Simulation summary

[r2SCAN on HSE06 geometries] 4H-carborundum, rhenium substituting for silicon, 4H polytype, charge +1, spin 1, on the quasi-cubic site of Si, about C3v symmetry, nucleus: C with 4 Si at 1.88 Å, 4.82 Å from the atom with the most spin, mean of 3 alike (remark: in a test radical the isotropic part was over 25% off the all-electron value): isotropic ¹³C hyperfine coupling a = 1.83 MHz, axial ¹³C hyperfine coupling b (A∥ = a + 2b) = 0.45 MHz